Compound; Symmetry; Case; Method; Remark; Result
tetragonal NiPt₂Mg; P4/mmm; neutral point defect V_Ni, cell size N_atoms = 32; r²SCAN; -; "avg. 1NN radial relaxation around the defect (+ outward, − inward) -0.014 angstrom; largest displacement of a host atom 0.082 angstrom"
Cs2AgAuTe2; P-6m2; -; r²SCAN; -; "lattice parameter along the a axis 4.793 angstrom; cell length c 11.26 angstrom"
orthorhombic NiNbTa; Fddd; (010) surface plane, 8.4 Å thin film; PBEsol; -; surface formation energy 2.8 J/m²
tetragonal CrTi₂CN₂; I4mm; neutral point defect Nᵢ, 30 atoms per supercell, pure elements as reference; MACE-MPA-0 (machine-learned potential); not the ground state; E_form 2.0 eV
V6Mo2Mn; C2/m; -; MS1; -; DOS near E_F (about ±0.2 eV) 0.994 states/eV per atom
cubic ordered Ba₀.₅Ca₀.₅Au; Fm-3m; -; PET-MAD-S 1.6 (machine-learned potential); -; bulk modulus K 42 GPa
Ti₂Hf₂Se₇Te; -; neutral point defect V_Se (site 7 of 7) in a sheet, cell size N_atoms = 36; PBEsol; doubtful; electron work function 5.0 eV
orthorhombic ordered Zr₀.₄Ti₀.₆N; Immm; -; SG4; -; DOS near E_F (about ±0.2 eV) 0.425 states/eV per atom